According to AM05, substitutional hafnium on the scandium site in LaScTiIr2 (I-4m2, no. 119) (substitution level 1/5) (remark: doubtful: it includes the strain energy of another functional's geometry) has a substitution energy E_sub of -0.14 eV.
At the HSE06 level, substitutional aluminum on the tin site in Zr5SnGe2 (Fmmm, no. 69) (substitution level 1/4) shows a substitution energy E_sub of 0.89 eV.